{"compound": "germanium disulfide (GeS₂)", "space_group": "Ibam, orthorhombic", "method": "DFT-PBEsol", "D_calc [g/cm3]": 2.756, "mean nearest-neighbor separation [Å]": 2.234, "c-axis lattice parameter [Å]": 5.877, "avg. NN distance at the S site (3 neighbors) [Å]": 2.612, "expt.": "GeS2 (orthorhombic, Fdd2): density 2.94 g/cm³ (single crystal)"}
{"compound": "Cs₃F₂I", "space_group": "P-3m1, trigonal", "method": "DFT-r2SCAN", "D_calc [g/cm3]": 4.442, "mean nearest-neighbor separation [Å]": 3.188, "a-axis lattice constant [Å]": 4.579, "c-axis lattice parameter [Å]": 11.61, "avg. NN distance at the I site (6 neighbors) [Å]": 3.747}